Calculated properties

| compound | space group | case | theory | result |
|---|---|---|---|---|
| tetragonal CdBaSr2 | P4mm | - | DFT (PBEsol) | average DOS within approximately ±0.2 eV of the Fermi level 0.979 states/eV per atom; average band velocity magnitude at EF 2.974 10⁵ m/s; Voigt–Reuss–Hill shear modulus 10.52 GPa; isotropic Young's modulus in the Voigt–Reuss–Hill (VRH) scheme 25.91 GPa; C11 32.19 GPa; C12 6.99 GPa |
| cubic Cu4PdHf | F-43m | - | DFT (PBEsol) | average DOS within approximately ±0.2 eV of the Fermi level 0.474 states/eV per atom; Voigt–Reuss–Hill shear modulus 69.93 GPa; isotropic Young's modulus in the Voigt–Reuss–Hill (VRH) scheme 185.7 GPa; C11 277.0 GPa; C12 131.6 GPa; C44 68.15 GPa |
| Ca2Ag3La | P4/mmm | on the lattice of Ca2Mg3La | WC | average DOS within approximately ±0.2 eV of the Fermi level 0.829 states/eV per atom |
| YOsGe3 | I4mm | - | rev-vdW-DF2 | average DOS within approximately ±0.2 eV of the Fermi level 0.351 states/eV per atom; Voigt–Reuss–Hill shear modulus 37.77 GPa; isotropic Young's modulus in the Voigt–Reuss–Hill (VRH) scheme 100.9 GPa; C11 169.5 GPa; C12 57.10 GPa; C13 78.18 GPa |
| monoclinic LuY3B4 | Cm | ε_biax = -0.8% in the (001) plane | MS-B86bl | average DOS within approximately ±0.2 eV of the Fermi level 0.621 states/eV per atom; elastic strain energy 1.569 meV/atom; mean in-plane stress σ∥ (positive = tensile) -1.617 GPa |
| trigonal Ni2Pd3Mg | P-3m1 | - | r2SCAN+rVV10 | average DOS within approximately ±0.2 eV of the Fermi level 0.742 states/eV per atom; spin polarisation of the electronic states near the Fermi level -72.40 %; highest spin moment of any atom 0.987 Bohr magnetons |
| trigonal MoHf2SiC4 | P3m1 | +2.25% strain along the [1-100] axis, no transverse cell relaxation | DFT (PBEsol) | average DOS within approximately ±0.2 eV of the Fermi level 0.300 states/eV per atom; elastic strain energy 5.715 meV/atom; uniaxial stress (tension positive) 5.862 GPa |
| rock-salt chromium monocarbide | - | - | DFT (PBEsol) | average DOS within approximately ±0.2 eV of the Fermi level 1.092 states/eV per atom; average band velocity magnitude at EF 2.759 10⁵ m/s; spin polarisation of the electronic states near the Fermi level 38.66 %; highest spin moment of any atom 0.707 Bohr magnetons |